Computed values

| formula | symmetry | functional | result |
|---|---|---|---|
| orthorhombic Zr₂Se₂S | Immm, orthorhombic | r2SCAN | interband ε2 (0.5 eV) 16; interband ε2 (0.75 eV) 4.7; interband ε2 (1 eV) 3.7; interband ε2 (1.25 eV) 3.2; interband ε2 (1.5 eV) 3.5; interband ε2 (2 eV) 6.4 |
| orthorhombic Mg₂VRh₃ | Cmmm, orthorhombic | r2SCAN | interband ε2 (0.5 eV) 65; interband ε2 (0.75 eV) 52; interband ε2 (1 eV) 38; interband ε2 (1.25 eV) 28; interband ε2 (1.5 eV) 29; interband ε2 (2 eV) 30 |
| orthorhombic Sr₃Mg₂In₉ | Immm, orthorhombic | r2SCAN | interband ε2 (3 eV) 13; interband ε2 (5 eV) 3.3 |
| CaY2Si6 | P6/mmm | r2SCAN | interband ε2 (3 eV) 7.5; interband ε2 (5 eV) 10 |
| tetragonal ScPdPt₆ | P4/mmm, tetragonal | r2SCAN | interband ε2 (3 eV) 15; interband ε2 (5 eV) 6.8 |
| tetragonal Rb₂AgCl₂F₂ | I4/mmm, tetragonal | r2SCAN | interband ε2 (0.5 eV) 2.3; interband ε2 (0.75 eV) 2.8; interband ε2 (1 eV) 1.4; interband ε2 (1.25 eV) 0.57; interband ε2 (1.5 eV) 0.46; interband ε2 (2 eV) 1.1 |
| tetragonal Yb₂Pd₂Cd | P4/mbm, tetragonal | r2SCAN | interband ε2 (0.5 eV) 120; interband ε2 (0.75 eV) 63; interband ε2 (1 eV) 39; interband ε2 (1.25 eV) 27; interband ε2 (1.5 eV) 20; interband ε2 (2 eV) 16 |
| Ba2CaAu2 | P4/mbm | r2SCAN | interband ε2 (0.5 eV) 49; interband ε2 (0.75 eV) 47; interband ε2 (1 eV) 38; interband ε2 (1.25 eV) 28; interband ε2 (1.5 eV) 14; interband ε2 (2 eV) 8.6 |
| zinc blende InBi | - | r²SCAN+rVV10 | interband ε2 (0.5 eV) 7.9; interband ε2 (0.75 eV) 10; interband ε2 (1 eV) 20; interband ε2 (1.25 eV) 25; interband ε2 (1.5 eV) 18; interband ε2 (2 eV) 12 |
| Rh5Ge7 | I4mm | r2SCAN | interband ε2 (0.5 eV) 36; interband ε2 (0.75 eV) 22; interband ε2 (1 eV) 26; interband ε2 (1.25 eV) 39; interband ε2 (1.5 eV) 30; interband ε2 (2 eV) 23 |
| cubic FeZn₃ | Pm3̄m, cubic | r2SCAN | interband ε2 (3 eV) 13; interband ε2 (5 eV) 10 |
| Ca2IrGa7 | P-4m2 | r2SCAN | interband ε2 (0.5 eV) 43; interband ε2 (0.75 eV) 34; interband ε2 (1 eV) 27; interband ε2 (1.25 eV) 26; interband ε2 (1.5 eV) 17; interband ε2 (2 eV) 34 |
| monoclinic BaLa₂Ni₄Ga₂ | C2/m, monoclinic | r2SCAN | interband ε2 (3 eV) 13; interband ε2 (5 eV) 5.8 |
| LaAg2Sn2 | P21/m | r2SCAN | interband ε2 (0.5 eV) 68; interband ε2 (0.75 eV) 32; interband ε2 (1 eV) 25; interband ε2 (1.25 eV) 24; interband ε2 (1.5 eV) 23; interband ε2 (2 eV) 19 |
| monoclinic Na₂Po₅ | C2/m, monoclinic | r²SCAN+rVV10 | interband ε2 (3 eV) 8.3; interband ε2 (5 eV) 4.8 |
| In5P3Te3 | Pmm2 | r²SCAN+rVV10 | interband ε2 (0.5 eV) 0.56; interband ε2 (0.75 eV) 0.36; interband ε2 (1 eV) 0.39; interband ε2 (1.25 eV) 1.4; interband ε2 (1.5 eV) 1.7; interband ε2 (2 eV) 4.0 |
| tetragonal CoNi₅Pt₂ | I4/mmm, tetragonal | r2SCAN | interband ε2 (3 eV) 12; interband ε2 (5 eV) 5.5 |
| monoclinic Ba₃Ir₂Ga₄ | C2/m, monoclinic | r2SCAN | interband ε2 (3 eV) 8.5; interband ε2 (5 eV) 6.2 |
| monoclinic ordered Hf₀.₅Zr₁.₅Se₃ | C2/m, monoclinic | r2SCAN | interband ε2 (0.5 eV) 5.1; interband ε2 (0.75 eV) 9.1; interband ε2 (1 eV) 28; interband ε2 (1.25 eV) 18; interband ε2 (1.5 eV) 7.9; interband ε2 (2 eV) 4.5 |
| WAl6Ge | Pm-3 | r2SCAN | interband ε2 (3 eV) 35; interband ε2 (5 eV) 10 |
| tetragonal Zr₂Cu₂Au | P4/mbm, tetragonal | r2SCAN | interband ε2 (0.5 eV) 50; interband ε2 (0.75 eV) 29; interband ε2 (1 eV) 19; interband ε2 (1.25 eV) 19; interband ε2 (1.5 eV) 20; interband ε2 (2 eV) 19 |
| hexagonal Ti₄AuC₂Bi | P6̄m2, hexagonal | r2SCAN | interband ε2 (3 eV) 13; interband ε2 (5 eV) 13 |
| orthorhombic MgNiIn | Fddd, orthorhombic | r2SCAN | interband ε2 (0.5 eV) 94; interband ε2 (0.75 eV) 71; interband ε2 (1 eV) 42; interband ε2 (1.25 eV) 28; interband ε2 (1.5 eV) 21; interband ε2 (2 eV) 18 |
| orthorhombic BaInAs | Pnma, orthorhombic | r²SCAN+rVV10 | interband ε2 (3 eV) 13; interband ε2 (5 eV) 6.6 |
| Sc2BiSe | R3m | r2SCAN | interband ε2 (0.5 eV) 3.1; interband ε2 (0.75 eV) 12; interband ε2 (1 eV) 15; interband ε2 (1.25 eV) 23; interband ε2 (1.5 eV) 21; interband ε2 (2 eV) 17 |
| tetragonal Ag₃NpF₈ | I4/mmm, tetragonal | r²SCAN+U | interband ε2 (0.5 eV) 5.5; interband ε2 (0.75 eV) 1.6; interband ε2 (1 eV) 0.05; interband ε2 (1.25 eV) 0.22; interband ε2 (1.5 eV) 0.07; interband ε2 (2 eV) 0.07 |
| monoclinic NiCu₂Zn | C2/m, monoclinic | r2SCAN | interband ε2 (0.5 eV) 48; interband ε2 (0.75 eV) 27; interband ε2 (1 eV) 25; interband ε2 (1.25 eV) 22; interband ε2 (1.5 eV) 18; interband ε2 (2 eV) 15 |
| SrLaNi2Ge4 | Amm2 | r2SCAN | interband ε2 (3 eV) 12; interband ε2 (5 eV) 8.2 |
| orthorhombic Ta₅Sb | Cmmm, orthorhombic | r2SCAN | interband ε2 (0.5 eV) 55; interband ε2 (0.75 eV) 45; interband ε2 (1 eV) 39; interband ε2 (1.25 eV) 35; interband ε2 (1.5 eV) 34; interband ε2 (2 eV) 25 |
| orthorhombic Ba₃In₂Sn₉ | Immm, orthorhombic | r2SCAN | interband ε2 (0.5 eV) 82; interband ε2 (0.75 eV) 65; interband ε2 (1 eV) 48; interband ε2 (1.25 eV) 37; interband ε2 (1.5 eV) 32; interband ε2 (2 eV) 23 |
| tetragonal BaMgAgSb₂ | I4̄m2, tetragonal | r²SCAN+rVV10 | interband ε2 (0.5 eV) 15; interband ε2 (0.75 eV) 11; interband ε2 (1 eV) 8.1; interband ε2 (1.25 eV) 7.6; interband ε2 (1.5 eV) 7.7; interband ε2 (2 eV) 8.1 |
| monoclinic TiTeSe | P2₁/m, monoclinic | r²SCAN+rVV10 | interband ε2 (0.5 eV) 16; interband ε2 (0.75 eV) 24; interband ε2 (1 eV) 25; interband ε2 (1.25 eV) 22; interband ε2 (1.5 eV) 17; interband ε2 (2 eV) 7.4 |